Computed values

Sr2SnSe5 [P21212] was studied in hybrid DFT (HSE06), where its calculated Eg^dir equals 1.80 eV, its calculated E_gap with SO coupling equals 1.71 eV and its calculated lowest direct bandgap including spin-orbit interaction equals 1.78 eV. Within hybrid DFT (HSE06), ErNd2K3O6 [C2/m] (remark: 4f levels left out) is found to have a calculated Eg^dir of 5.33 eV. Within hybrid DFT (HSE06), FeSrTeO6 [C2] is found to have a calculated Eg^dir of 1.71 eV and a calculated E_gap with SO coupling of 1.61 eV. TiCsSeS2 [P-1] was studied in r²SCAN+rVV10, where its calculated Eg^dir equals 1.18 eV.